{"compound": "wurtzite GaN", "space_group": "#186", "system": "N_i–Sc_Ga complex, charge +2, spin 1/2, about Cs symmetry, nucleus: Ga with 3 N at 1.87 Å, 2.56 Å from the atom with the most spin", "method": "PBEsol on HSE06 geometries", "⁶⁹Ga quadrupolar coupling constant C_Q [MHz]": 104, "net spin within the atom's Voronoi cell [electrons]": 0.000}